Task: estimate the PET-OMat-S (machine-learned potential) result for AlAs2B3P2 (space group P3m1) (+2% biaxial strain in the (0001) plane, other dimensions held).
Answer: strain energy per atom 8.412 meV/atom and avg. in-plane stress (+ = tension) 4.417 GPa